Calculations on the gas-phase reaction InH2(SiMe3) → InH2 + SiMe3 with ωB97M-V//PBE0-D3(BJ) (remark: not checked against measurements) yield a BDE_298 of 265.7 kJ/mol, a Δ_rG (298 K, 1 bar) of 224 kJ/mol, a Δ_rG (500 K, 1 bar) of 194 kJ/mol and a Δ_rG (700 K, 1 bar) of 165 kJ/mol.

Calculations on an Cu atom inserted into amorphous Ge₂As₃Se₅ (charge +1, mean over cells) with DD-PBE0 on r2SCAN geometries (remark: not checked against measurements; a learned potential made the glass; the guest binds to a flaw of the glass in some cells) yield an energy barrier to migrate 10 Å from the most stable site of 0.86 eV.

With r2SCAN on r2SCAN+rVV10 geometries, we obtain for a Cl atom (bonded to Al; accepting an H bond from N) of intact adsorbed AlMe2Cl on NH₂/H-terminated Si(100)-(2×1) (one of each per dimer, all NH₂ on the same side of the dimer row) (coverage 0.85 per nm²) a Bader atomic charge q(Cl) in the electronic ground state of -0.83 e, a final-state Bader charge of Cl, including the core-hole charge of -0.03 e and a gain in QTAIM electron population of the adsorbate due to the core hole (exaggerates the charge transfer) of 0.11.

With r2SCAN + a Boltzmann size-effect model, we obtain for Cu₂As (space group P4/nmm) ((101) top surface, current in that plane and perpendicular to [010], single crystal with fully diffuse surfaces) (remark: not checked against measurements; its bulk resistivity comes from a calculation that missed its lab check) an electrical resistivity as a 5 nm thin film at 295 K of 26.2 uOhm cm, an electrical resistivity as a 10 nm thin film at 295 K of 21.2 uOhm cm and an electrical resistivity as a 20 nm thin film at 295 K of 18.5 uOhm cm.

With scalar-relativistic MP2, we obtain for the N + Ca system (two neutral atoms in free space) (lowest electronic state found, spin-unrestricted) (remark: unlike r2SCAN's) a net number of unpaired spins at a separation of 0.2 Å of 1 and a net number of unpaired spins at a separation of 0.25 Å of 1.

With HSE06+rVV10 on r2SCAN+rVV10 geometries, we obtain for single W atom on S-deficient freestanding monolayer 1T-TiS₂, one S atom removed from the top surface (remark: not checked against measurements; a lower path may be missing; a trap on the path costs more to leave; from below, a trap on the path costs more to leave; the highest hop lies on one face, not in the crossing) an E_a for penetration of the sheet from above, from the landing site of 0.93 eV and an E_a for penetration of the sheet from below, from the landing site of 1.30 eV.

With PBE0-D3(BJ)/SMD//B3LYP-D4, we obtain for the aqueous cleavage of the Mo-O bond of MoO2(OH)-OMoO2OH (a cluster model of MoO3) by H2PO4⁻ (3 further explicit waters, etchant at 1 mol/L, a path on which the metal first binds the new group) (remark: this method missed its lab check; includes the metal's uptake of water; the metal may hold too few waters; forms with a further bridge, which can be much lower, were left out) a free energy of the pre-reaction complex with respect to the isolated reactants at 25 °C of -50.9 kJ/mol, a G_rel of the Mo–O bond-forming, H-transfer transition state TS1 (25 °C, zero at separated reactants) of -43.2 kJ/mol, a free energy at 25 °C of the intermediate with the bond unbroken and a new non-aqua ligand on the metal centre, relative to the isolated reactants of -50.4 kJ/mol and a relative free energy of the product complex (PC) at 25 °C, with the sum of the isolated reactants set to zero of -45.0 kJ/mol.

With r2SCAN+rVV10, we obtain for H2S adsorbed on Ge(110), with one H on each top Ge atom (coverage 0.74 per nm², intact) an E_def(surface) of 0.00 eV, an adsorbate preparation energy of 0.00 eV, an interaction energy of adsorbate and substrate frozen in their adsorbed geometries of -0.15 eV, a nonlocal dispersion component of E_ads of -0.09 eV, a ZPE change on adsorption of 0.03 eV and a highest harmonic vibrational frequency of the adsorbate of 2699 cm⁻¹.

With optB88-vdW//rev-vdW-DF2, we obtain for CH₃CO* on mixed Ru/Si-terminated RuSi(110) (CsCl structure) (remark: the same calculation in rev-vdW-DF2 missed its lab check) a formation energy referenced to gas-phase CH₄, H₂O and H₂ of 1.82 eV.

With PBE0-D3(BJ)//ωB97X-D3(BJ), we obtain for the gas-phase ion-pair formation e⁻ + Hnacnac → CH3NC(CH3)CHCCH3⁺ (rearranged) + NHMe⁻ + e⁻ (parent molecule: N,N'-dimethyl-2,4-pentanediimine (enamine)) (remark: not checked against measurements) a thermochemical reaction threshold ΔE(0 K) of 9.23 eV.

With PBEsol, we obtain for Ti on Si's site paired with one Si vacancy in TiSi (space group Pnma) (remark: the same calculation in r2SCAN missed its lab check on diffusion in compounds) an E_m along b of 1.39 eV and an activation energy Q for diffusion ∥ b, defect formation energy plus migration barrier, stoichiometric compound at 300 °C of 6.24 eV.

With TASK, we obtain for a Si-centred dangling bond with mixed Si₂Ge back-bonding in HfO₂/SiO₂/Si₀.₅Ge₀.₅(001) strained to Si (0.6 Å into the Si0.5Ge0.5 from interface 4, the lower (001) face of Si0.5Ge0.5 against SiO2) (remark: one site in one model; the same calculation in HSE06 failed its lab check on Si and SiC) an effective correlation energy U for defect charge q = 0 of 0.77 eV.